Simulation summary

Compound & Symmetry & Case & Functional & Result \\
\hline
Sc3B5N8 & P3m1 & - & revTPSS & N(E) within ~0.4 eV of E$_F$ 0.272 states/eV per atom \\
GaB2N2As & P3m1 & on the lattice of GaB2N2P & PBEsol & N(E) within ~0.2 eV of E$_F$ 0.068 states/eV per atom \\